| Formula | Space group | Functional | Result | experiment |
|---|---|---|---|---|
| wurtzite gallium monoarsenide | P6_3mc | DFT-LDA | computed band-gap energy 0.2 eV | GaAs (F-43m): band gap = 1.43 eV (bulk) |
| InGa2Al3Sb6 | Pm | GGA-PBEsol | electron effective mass 0.04 mₑ | - |